DFT results

crystal, method, log10 of the holes per cm³, acceptor level [eV], log10 of the solubility per cm³, supersaturation [eV]
"MoTe2 (dopant: Nb, doping density: 10^20.32/cm³, growth: 800 °C at anion share 0.05)", r2SCAN, 20.32, 0.0649, 21.07, -0.342